First-principles data

trigonal CoTaBaO6 (#149) | PBEsol | Voigt–Reuss–Hill shear modulus 35.13 GPa | VRH-averaged elastic modulus E 94.20 GPa | elastic constant C11 191.9 GPa | elastic constant C12 102.0 GPa | elastic constant C13 62.02 GPa | elastic constant C33 109.2 GPa
monoclinic Al3SiCP2N (#6) | MACE-MPA-0 (machine-learned potential) | Voigt–Reuss–Hill shear modulus 56.51 GPa | VRH-averaged elastic modulus E 146.4 GPa | polycrystalline Poisson's ratio ν (Hill average) 0.295 | empirical Vickers hardness estimate 8.533 GPa | longitudinal wave speed c_L in a polycrystal 8.372 km/s | speed of sound (shear waves, polycrystal) 4.511 km/s
tetragonal Mo5NbTa4 (#123) | SevenNet-l3i5 (machine-learned potential) | Voigt–Reuss–Hill shear modulus 51.40 GPa | VRH-averaged elastic modulus E 143.5 GPa | elastic constant C11 295.0 GPa | elastic constant C12 196.2 GPa | elastic constant C13 196.1 GPa | elastic constant C33 295.0 GPa
TaRuCu4 (F-43m) | SevenNet-l3i5 (machine-learned potential) | Voigt–Reuss–Hill shear modulus 43.20 GPa | VRH-averaged elastic modulus E 122.6 GPa | elastic constant C11 346.0 GPa | elastic constant C12 207.7 GPa | elastic constant C44 31.23 GPa | polycrystalline Poisson's ratio ν (Hill average) 0.419
trigonal Sn2Ge13Si (#156) | PET-OMat-S (machine-learned potential) | Voigt–Reuss–Hill shear modulus 35.84 GPa | VRH-averaged elastic modulus E 87.49 GPa | elastic constant C11 101.5 GPa | elastic constant C12 30.33 GPa | elastic constant C13 21.72 GPa | elastic constant C33 119.6 GPa
rhombohedral Ga6InP3Sb4 (#160) | PET-OMat-S (machine-learned potential) | Voigt–Reuss–Hill shear modulus 27.85 GPa | VRH-averaged elastic modulus E 70.56 GPa | elastic constant C11 87.07 GPa | elastic constant C12 31.17 GPa | elastic constant C13 27.84 GPa | elastic constant C33 107.1 GPa
monoclinic WTiZr2Si4 (#6) | MACE-MPA-0 (machine-learned potential) | Voigt–Reuss–Hill shear modulus 90.27 GPa | VRH-averaged elastic modulus E 226.7 GPa | polycrystalline Poisson's ratio ν (Hill average) 0.256 | longitudinal wave speed c_L in a polycrystal 6.340 km/s | speed of sound (shear waves, polycrystal) 3.631 km/s | Debye temperature derived from elastic moduli 477.0 K
monoclinic Pd4Pt3Co (#12) | SevenNet-l3i5 (machine-learned potential) | Voigt–Reuss–Hill shear modulus 61.84 GPa | VRH-averaged elastic modulus E 168.0 GPa | polycrystalline Poisson's ratio ν (Hill average) 0.358 | longitudinal wave speed c_L in a polycrystal 4.346 km/s | speed of sound (shear waves, polycrystal) 2.044 km/s | Debye temperature derived from elastic moduli 277.7 K
hexagonal Zn3Fe2Ge (#194) | SevenNet-l3i5 (machine-learned potential) | Voigt–Reuss–Hill shear modulus 21.74 GPa | VRH-averaged elastic modulus E 62.08 GPa | elastic constant C11 169.6 GPa | elastic constant C12 109.2 GPa | elastic constant C13 129.8 GPa | elastic constant C33 254.7 GPa
tetragonal Ge5S4Se (#87) | PBEsol | Voigt–Reuss–Hill shear modulus 49.61 GPa | VRH-averaged elastic modulus E 120.5 GPa | elastic constant C11 174.4 GPa | elastic constant C12 29.68 GPa | elastic constant C13 7.03 GPa | elastic constant C33 196.5 GPa
1T-hafnium disulphide (#164) | optB88-vdW | Voigt–Reuss–Hill shear modulus 28.05 GPa | VRH-averaged elastic modulus E 68.49 GPa | elastic constant C11 144.8 GPa | elastic constant C12 28.57 GPa | elastic constant C13 10.60 GPa
Nb2AlSn3 (Fdd2) | PET-MAD-S 1.6 (machine-learned potential) | Voigt–Reuss–Hill shear modulus 40.88 GPa | VRH-averaged elastic modulus E 105.9 GPa | polycrystalline Poisson's ratio ν (Hill average) 0.295 | longitudinal wave speed c_L in a polycrystal 4.411 km/s | speed of sound (shear waves, polycrystal) 2.377 km/s | Debye temperature derived from elastic moduli 283.0 K